Computed values

## MgRuSi<sub>4</sub> in I4/mcm
r2SCAN results
states at the Fermi level: 0.13 per eV per atom

## Cu6InO8Cl in Fm-3m
r2SCAN results
states at the Fermi level: 0.14 per eV per atom

## MnRh<sub>6</sub>Sn in P4/mmm
r2SCAN results
states at the Fermi level: 0.85 per eV per atom

## Ca<sub>2</sub>Ni<sub>6</sub>GeC in R-3m
r2SCAN results
states at the Fermi level: 0.41 per eV per atom

## Sc<sub>2</sub>GaSi in Amm2
r2SCAN results
states at the Fermi level: 0.61 per eV per atom

## Ni<sub>4</sub>Rh<sub>3</sub>Ir<sub>2</sub> in C2/m
r2SCAN results
states at the Fermi level: 1.13 per eV per atom

## VMo<sub>5</sub>Cr<sub>4</sub> in P4/mmm
r2SCAN results
states at the Fermi level: 0.48 per eV per atom

## Ti<sub>2</sub>NiPd in Pm
r2SCAN results
states at the Fermi level: 0.86 per eV per atom

## Zr<sub>5</sub>PdBi<sub>3</sub> in P6<sub>3</sub>/mcm
r2SCAN results
states at the Fermi level: 0.62 per eV per atom

## AgZnAl2 in P4mm
r2SCAN results
states at the Fermi level: 0.35 per eV per atom

## Nb<sub>3</sub>W<sub>2</sub>Mo<sub>3</sub> in Immm
r2SCAN results
states at the Fermi level: 0.48 per eV per atom

## Mg<sub>2</sub>Rh<sub>5</sub>CuSi<sub>2</sub> in P4/mbm
r2SCAN results
states at the Fermi level: 0.40 per eV per atom

## TaV<sub>2</sub>PtN in P4/mmm
r2SCAN results
states at the Fermi level: 0.35 per eV per atom

## SrZn3Al2 in P6/mmm
r2SCAN results
states at the Fermi level: 0.27 per eV per atom

## CuTaS<sub>2</sub> in P6<sub>3</sub>/mmc
r2SCAN results
states at the Fermi level: 0.034 per eV per atom

## La<sub>5</sub>Pt<sub>2</sub>Ge<sub>5</sub> in C2/m
r2SCAN results
states at the Fermi level: 0.42 per eV per atom

## La2GaSi2 in Immm
r2SCAN results
states at the Fermi level: 0.62 per eV per atom

## Ca3Pd4Al2 in C2/m
r2SCAN results
states at the Fermi level: 0.45 per eV per atom

## Sr<sub>3</sub>Pd<sub>2</sub>Al<sub>2</sub> in Pbcm
r2SCAN results
states at the Fermi level: 0.60 per eV per atom

## KTlAgCl4 in Cmcm
r2SCAN+rVV10 results
states at the Fermi level: 0.36 per eV per atom

## CoGaAl in Pnma
r2SCAN results
states at the Fermi level: 0.44 per eV per atom

## BaMgZn<sub>4</sub>Al<sub>2</sub> in R-3m
r2SCAN results
states at the Fermi level: 0.34 per eV per atom

## LaRh<sub>2</sub>Ge<sub>2</sub> in I4/mmm
r2SCAN results
states at the Fermi level: 0.48 per eV per atom

## ThNi<sub>2</sub>Si<sub>2</sub> in I4/mmm
r2SCAN results
states at the Fermi level: 0.50 per eV per atom